Calculated properties

TiSiC2 (space group R3m), +0.8% uniaxial strain along [11-20]
functional: HSE06+D3(BJ)
computed direct band gap: 2.232 eV

La2NiAlO6 (space group P4/mmm, no. 123)
functional: PET-OMat-S (machine-learned potential)
remark: without LO-TO splitting
highest Γ-point phonon frequency: 660 cm^-1

Co2NiIn (space group I4/mmm, no. 139)
functional: TPSS
remark: doubtful: it includes the strain energy of another functional's geometry
enthalpy of formation: 0.14 eV atom⁻¹

Mo2Ru2CN3 (space group P3m1, no. 156)
functional: r²SCAN
V/N: 10.4 Å³ per atom